Simulation summary

a-HfO2 (6.7 OH/nm²), reaction OH* + FC6H4NH2 → C6H5FN* + H2O, A = 1.19 nm², P = 10 Pa by transition-state theory on HSE06-D3(BJ)//r2SCAN+rVV10 (remark: not checked against measurements; one patch of a glass that a learned potential made) => Ea for desorption of the gaseous product (Arrhenius, 250 °C) 0.79 eV, decadic logarithm of the rate constant for release of the gaseous product from the surface in s⁻¹ at 250 °C 9.2
α-cristobalite SiO2(101) with 4.9 single silanols per nm², reaction OH* + aniline → NHPh* + H2O, 1.63 nm² cell, gas at 10 Pa by transition-state theory on r2SCAN+rVV10 (remark: not checked against measurements) => Ea for desorption of the gaseous product (Arrhenius, 250 °C) 0.51 eV, log₁₀ of the Arrhenius prefactor for desorption of the gaseous reaction product, in s⁻¹, at 250 °C 16.1, decadic logarithm of the rate constant for release of the gaseous product from the surface in s⁻¹ at 250 °C 11.2
bare Ru(0001), reaction [C6H13S]* + Ru(tmm)(CO)3 → [C6H13S]Ru(tmm)(CO)2* + CO (Ru(tmm)(CO)3 = tricarbonyl(trimethylenemethane)ruthenium) at a full inhibitor layer of hexanethiol (bound by HexSH → C6H13S* + ½ H2; 5.7 per nm²), 1.57 nm² cell, gas at 10 Pa by transition-state theory on optB88-vdW//r2SCAN+rVV10 (remark: not checked against measurements; a spectator ligand has slipped on or left its metal; with estimated vibrations) => Ea for desorption of the gaseous product (Arrhenius, 250 °C) 1.25 eV, decadic logarithm of the rate constant for release of the gaseous product from the surface in s⁻¹ at 250 °C 2.6
amorphous TiO2 with 4.1 OH per nm², reaction [C4H9S]* + MoO2Cl2 → Cl* + [C4H9S]MoO2Cl at a full inhibitor layer of butanethiol (bound by BuSH + OH* → C4H9S* + H2O; 2.7 per nm²), 1.46 nm² cell, gas at 10 Pa by transition-state theory on HSE06-D3(BJ)//r2SCAN+rVV10 (remark: not checked against measurements; in the adsorbed product the ligand only bridges to the surface; one patch of a glass that a learned potential made; with estimated vibrations) => Ea for desorption of the gaseous product (Arrhenius, 400 °C) 1.61 eV, decadic logarithm of the rate constant for release of the gaseous product from the surface in s⁻¹ at 400 °C 7.5
bare W(110), reaction C6H13S* + H2O → HexSH + OH* at a full inhibitor layer of hexanethiol (bound by HexSH → C6H13S* + ½ H2; 6.1 per nm²), 1.48 nm² cell, gas at 10 Pa by transition-state theory on r2SCAN+rVV10 (remark: this method missed its lab check on layers' densities and losses; the reference surface relaxed to a lower form; with estimated vibrations) => Ea for desorption of the gaseous product (Arrhenius, 250 °C) 1.75 eV, log₁₀ of the Arrhenius prefactor for desorption of the gaseous reaction product, in s⁻¹, at 250 °C 20.6, decadic logarithm of the rate constant for release of the gaseous product from the surface in s⁻¹ at 250 °C 3.7
a-Al2O3 (7.2 OH/nm²), reaction O-H* + SiH2Cl2 → O-SiH2Cl* + HCl, A = 1.11 nm², P = 10 Pa by transition-state theory on optB88-vdW//r2SCAN+rVV10 (remark: not checked against measurements; one patch of a glass that a learned potential made; other bonds change too; the slab has a lower form) => Ea for desorption of the gaseous product (Arrhenius, 250 °C) 0.42 eV, decadic logarithm of the rate constant for release of the gaseous product from the surface in s⁻¹ at 250 °C 11.1
β-Si3N4(0001) with 6.0 OH and 6.0 NH per nm², reaction O-H* + Ru(EtCp)2 → O-Ru(EtCp)* + EtCpH (Ru(EtCp)2 = bis(ethylcyclopentadienyl)ruthenium), 1.50 nm² cell, gas at 10 Pa by transition-state theory on rev-vdW-DF2//r2SCAN+rVV10 (remark: not checked against measurements; the slab has a lower form) => Ea for desorption of the gaseous product (Arrhenius, 250 °C) 1.13 eV, decadic logarithm of the rate constant for release of the gaseous product from the surface in s⁻¹ at 250 °C 8.8
hydroxylated m-ZrO2(-111) with 4.5 bridging OH/nm², reaction O-H* + MoO2Cl2 → O-MoO2Cl* + HCl at a full inhibitor layer of trimethoxy(propyl)silane (bound by Si(nPr)(OMe)3 + H* → SiC5H13O2* + CH4O; 2.3 per nm²), less one molecule per cell,, A = 1.33 nm², P = 10 Pa by transition-state theory on r2SCAN+rVV10 (remark: not checked against measurements; with estimated vibrations) => Ea for desorption of the gaseous product (Arrhenius, 400 °C) 0.42 eV, log₁₀ of the Arrhenius prefactor for desorption of the gaseous reaction product, in s⁻¹, at 400 °C 15.2, decadic logarithm of the rate constant for release of the gaseous product from the surface in s⁻¹ at 400 °C 12.1
TiN(111) surface with a full O monolayer at bulk-continuation N sites, one in three O present as O-H, reaction Ru(tmm)(CO)3 → Ru(tmm)(CO)2* + CO (Ru(tmm)(CO)3 = tricarbonyl(trimethylenemethane)ruthenium), A = 0.93 nm², P = 10 Pa by transition-state theory on optB88-vdW//r2SCAN+rVV10 (remark: not checked against measurements; with estimated vibrations) => Ea for desorption of the gaseous product (Arrhenius, 250 °C) 0.27 eV, decadic logarithm of the rate constant for release of the gaseous product from the surface in s⁻¹ at 250 °C 11.2
a-Ta2O5 (4.7 OH/nm²), reaction OH* + aniline → NHPh* + H2O, A = 1.27 nm², P = 10 Pa by transition-state theory on optB88-vdW//r2SCAN+rVV10 (remark: not checked against measurements; one patch of a glass that a learned potential made; the slab has a lower form) => Ea for desorption of the gaseous product (Arrhenius, 250 °C) 0.47 eV, decadic logarithm of the rate constant for release of the gaseous product from the surface in s⁻¹ at 250 °C 11.6
H-capped silicon (100)-(2×1) surface, one H on each atom of the dimers, reaction Ru(tmm)(CO)3 → Ru(tmm)(CO)2* + CO (Ru(tmm)(CO)3 = tricarbonyl(trimethylenemethane)ruthenium), A = 1.18 nm², P = 10 Pa by transition-state theory on ωB97M-V//r2SCAN+rVV10 (remark: not checked against measurements; with estimated vibrations) => Ea for desorption of the gaseous product (Arrhenius, 250 °C) 0.16 eV, decadic logarithm of the rate constant for release of the gaseous product from the surface in s⁻¹ at 250 °C 11.1